Computed values

VMo3STe7 [P3m1, trigonal] by rev-vdW-DF2 → density of states within about 0.4 eV of the Fermi level 0.309 states/eV per atom, spin polarisation near the Fermi level -14.25 %, largest spin moment on one atom 0.814 μB
Li5ZrNAs2 [P4/mmm, tetragonal] by MACE-MPA-0 (machine-learned potential) → lowest optical phonon at the zone centre (negative if imaginary) -131.4 cm⁻¹